Computed values

Crystal, Space group, Method, Remark, Formation energy [eV/atom]
SrCaAu2Sn2, #164, hybrid DFT (HSE06), doubtful: it includes the strain energy of another functional's geometry, -0.71